formula  system  method  remark  E$_{TS}$(covered) − E$_{TS}$(clean), both relative to the gas phase [eV]
Rh(CH$_{2}$CHCH$_{2}$)$_{3}$* dissociation to Rh(CH$_{2}$CHCH$_{2}$)$_{2}$(CH$_{2}$CHCH)* + H* on CH$_{2}$CHCH$_{2}$/Rh(111) with 1.9 CH$_{2}$CHCH$_{2}$ species/nm²  supercell area of 1.57 nm²  optB88-vdW//rev-vdW-DF2  the same calculation in rev-vdW-DF2 missed its lab check on clean surfaces' barriers; the barrier may be far too high, as the path may not begin at the reactant's lowest pose; the clean surface was searched harder than the layer  0.10